| formula | symmetry | functional | remark | formation energy per atom [eV per atom] |
|---|---|---|---|---|
| Ti4PAsBiSb | P2/m | SOGGA | - | -0.73 |
| AgCu2AsSe4 | Pmn21 | r2SCAN | - | -0.17 |
| cesium scandium bismuth telluride (Cs2ScBiTe4) | P2/m | PET-MAD-S 1.6 (machine-learned potential) | - | -1.12 |
| K4Pd2SO5 | Cm | BLYP | doubtful: it includes the strain energy of another functional's geometry | -0.92 |
| zirconium molybdenum nitride (ZrMoN2) | P-6 | PET-OMAD-S (machine-learned potential) | - | -1.18 |
| Al2B | P63/mmc | r²SCAN+D3(BJ) | - | 0.21 |
| BAl4As5 | I-4 | revTPSS | doubtful: it includes the strain energy of another functional's geometry | -0.30 |
| tantalum zirconium carbide (Ta2ZrC3) | Immm | r2SCAN | - | -0.87 |